Computed values

GGA-PBEsol run on Sn₄Se₃Te (R3̄m, rhombohedral), (0001) biaxial strain, ε = +0.75% finished: lowest optical phonon frequency at Γ (imaginary shown as negative) = 20.74 cm⁻¹